Calculated properties

Formula & Symmetry & Case & Theory & Remark & ω$_{max}$(Γ) [cm⁻¹] \\
\hline
Cu3Co & Fm-3m & - & EAM (force field) & not the ground state; without LO-TO splitting & 238 \\
WTi$_{2}$Se$_{6}$ & C2/m, No. 12 & - & GFN1-xTB (tight binding) & doubtful: it relaxed to a cell whose proportions differ from the given one's by over 8%; without LO-TO splitting & 288 \\
MgZnTe$_{2}$ & P$\bar{4}$m2, No. 115 & - & DFT (LDA) & without LO-TO splitting & 283 \\
TiYAl$_{2}$O$_{6}$ & I$\bar{4}$2m, No. 121 & - & DFT-PBEsol & without LO-TO splitting & 807 \\
Ga4Te3S & P3m1 & - & PBE+D3 & without LO-TO splitting & 291 \\
CdZnO$_{2}$ & P3m1, No. 156 & - & WC & without LO-TO splitting & 555 \\
GaAl2AsSb2 & P3m1 & -0.75% biaxial strain in the (0001) plane & DFT-PBE & without LO-TO splitting & 344 \\
half-Heusler VNiAs & - & - & SevenNet-l3i5 (machine-learned potential) & without LO-TO splitting & 212 \\